{"formula": "SiO2 on pseudomorphic Si0.75Ge0.25(001) with the in-plane lattice constant of Si", "case": "Si dangling bond (backed by two Si and one Ge, a centre of the Pb family) with Al in place of the Si near the interface, 0.9 Å from interface 1 on the Si0.75Ge0.25 side", "xc": "hybrid DFT (HSE06)", "remark": "one site in one model; a hybrid's energy for a metal is a doubtful reference; not checked against measurements", "passivation reaction energy (negative if exothermic) exchanging atoms with fcc Al and Si (Fermi level at mid-gap of Si0.75Ge0.25) [eV]": -0.07}